DFT results

r²SCAN+rVV10 with HSE06 band edges gives a missing Se atom in ordered SiSe0.5S1.5 [Cm] a number of unpaired spins in charge state 0 of 0.00 and a number of unpaired spins in charge state -1 of 1.
r²SCAN+rVV10 with HSE06 band edges gives a substitutional Mg impurity at the Cu site in sulvanite Cu3NbTe4 (remark: further charges may be stable) a number of unpaired spins in charge state +1 of 0.00 and a number of unpaired spins in charge state 0 of 1.
r²SCAN with HSE06 band edges gives a missing O atom in NbO2 [P21/c] (4e (0.12, 0.73, 0.4)) (remark: further charges may be stable) a number of unpaired spins in charge state +1 of 1 and a number of unpaired spins in charge state 0 of 0.00.
r²SCAN with HSE06 band edges predicts that a substitutional Zr impurity at the Y site in YCuSe2 [C2/m] has a number of unpaired spins in charge state +1 of 0.00, a number of unpaired spins in charge state 0 of 1 and a number of unpaired spins in charge state -1 of 2.
r²SCAN with HSE06 band edges gives a substitutional La impurity at the Ca site in CaV2O6 [C2/m] a number of unpaired spins in charge state +1 of 0.00 and a number of unpaired spins in charge state 0 of 1.
r²SCAN with HSE06 band edges gives a substitutional N impurity at the O site in zircon-type YAsO4 a number of unpaired spins in charge state +1 of 2, a number of unpaired spins in charge state 0 of 1 and a number of unpaired spins in charge state -1 of 0.00.
r²SCAN with HSE06 band edges gives a substitutional K impurity at the Ba site in BaBi2O6 [P-31m] a number of unpaired spins in charge state +1 of 0.00, a number of unpaired spins in charge state 0 of 1 and a number of unpaired spins in charge state -1 of 0.00.
r²SCAN with HSE06 band edges gives a substitutional Li impurity at the Zn site in Cd2ZnS3 [Imm2] a number of unpaired spins in charge state +1 of 0.00, a number of unpaired spins in charge state 0 of 1 and a number of unpaired spins in charge state -1 of 0.00.
r²SCAN with HSE06 band edges predicts that the H interstitial in RbBS3 [P21/c] has a number of unpaired spins in charge state +1 of 0.00, a number of unpaired spins in charge state 0 of 1 and a number of unpaired spins in charge state -1 of 0.00.
r²SCAN with HSE06 band edges gives interstitial Sn in TiSnO4 [I41md] (remark: further charges may be stable) a number of unpaired spins in charge state +4 of 0.00 and a number of unpaired spins in charge state +3 of 1.
r²SCAN with HSE06 band edges predicts that a missing Mg atom in chalcopyrite MgSiAs2 has a number of unpaired spins in charge state -1 of 1 and a number of unpaired spins in charge state -2 of 0.00.
r²SCAN with HSE06 band edges gives a substitutional In impurity at the Ge site in ordered Ge0.3125Si0.6875 [Cm] (Wyckoff position 2a (0.87, 0, 0.06)) a number of unpaired spins in charge state 0 of 1 and a number of unpaired spins in charge state -1 of 0.00.
r²SCAN with HSE06 band edges gives O vacancy in Sr4RhTaO8 [Cmmm] (site 4i at 0 0.16 0) (remark: further charges may be stable) a number of unpaired spins in charge state +2 of 0.00, a number of unpaired spins in charge state +1 of 1 and a number of unpaired spins in charge state 0 of 0.00.
r²SCAN with HSE06 band edges gives a substitutional Fe impurity at the Cu site in Cu2CdGeTeS3 [Cm] a number of unpaired spins in charge state +1 of 4 and a number of unpaired spins in charge state 0 of 3.
r²SCAN with HSE06 band edges predicts that F on O's site in TiGeO4 [Cmmm] (site 4h at 0.2 0 0.5) (remark: further charges may be stable) has a number of unpaired spins in charge state +1 of 0.00 and a number of unpaired spins in charge state 0 of 1.
r²SCAN with HSE06 band edges predicts that Li on Sr's site in SrCaO2 [I41/amd] (remark: further charges may be stable) has a number of unpaired spins in charge state 0 of 1 and a number of unpaired spins in charge state -1 of 0.00.
r²SCAN with HSE06 band edges gives a substitutional P impurity at the N site in Y2(CN2)3 [C2/m] (Wyckoff position 4i (0.01, 0, 0.24)) (remark: further charges may be stable) a number of unpaired spins in charge state +4 of 0.00, a number of unpaired spins in charge state +2 of 0.00, a number of unpaired spins in charge state +1 of 1 and a number of unpaired spins in charge state 0 of 0.00.
r²SCAN with HSE06 band edges predicts that a substitutional Li impurity at the Cd site in AgCd2AlS4 [I-42m] (remark: further charges may be stable) has a number of unpaired spins in charge state 0 of 1 and a number of unpaired spins in charge state -1 of 0.00.
r²SCAN with HSE06 band edges predicts that a native Al interstitial in ordered Ga0.5Al0.5P [P-4m2] (remark: further charges may be stable) has a number of unpaired spins in charge state +3 of 0.00, a number of unpaired spins in charge state +2 of 1 and a number of unpaired spins in charge state +1 of 0.00.
r²SCAN+rVV10 with HSE06 band edges gives a substitutional N impurity at the S site in PtS2 [R-3m] a number of unpaired spins in charge state 0 of 1 and a number of unpaired spins in charge state -1 of 0.00.
r²SCAN with HSE06 band edges predicts that a substitutional N impurity at the O site in ordered CuIn0.5Ga0.5O2 [P-3m1] (2d position, fractional coordinates 1/3, 2/3, 0.42) (remark: further charges may be stable) has a number of unpaired spins in charge state 0 of 1 and a number of unpaired spins in charge state -1 of 0.00.
r²SCAN with HSE06 band edges predicts that a substitutional F impurity at the O site in calcite-type ZnCO3 has a number of unpaired spins in charge state +1 of 0.00, a number of unpaired spins in charge state 0 of 1 and a number of unpaired spins in charge state -1 of 0.00.
r²SCAN with HSE06 band edges predicts that the B interstitial in B-Ta2O5 [C2/c] (remark: further charges may be stable) has a number of unpaired spins in charge state +3 of 0.00 and a number of unpaired spins in charge state +2 of 1.
r²SCAN with HSE06 band edges predicts that a missing O atom in AgCuO2 [C2/m] has a number of unpaired spins in charge state 0 of 0.00 and a number of unpaired spins in charge state -1 of 1.